DFT results

When a two-dimensional structure of 1T-HfSe2 (P-3m1, no. 164) (5 layers) is calculated with PBE+D3(BJ), the cleavage energy is 0.48 J/m2.

We ran LDA on a two-dimensional structure of PbTiCl6 (R3, no. 146) (1 layer) and found that its cleavage energy is 0.19 J/m2.

When a sheet of γ-GaSe (R3m) (1 layer) is calculated with r2SCAN+D3(BJ), the cleavage energy is 0.26 J/m2.

When a two-dimensional structure of BAs (P6_3/mmc, no. 194) (1 layer) is calculated with LDA, the cleavage energy is 0.16 J/m2.